DFT results

1. In$_{4}$NAs$_{2}$Bi (P3m1): PBEsol bulk modulus 53 GPa
2. TiRuZnSn (I$\bar{4}$m2): PBEsol formation energy -0.27 eV/atom
3. AgBC$_{4}$N$_{4}$ (P$\bar{4}$3m), uniaxial strain ∥ [111]: +2.25%: PBEsol static dielectric constant 3.0
4. NaCdClBr$_{2}$ (P2$_{1}$/m): WC formation energy -1.36 eV/atom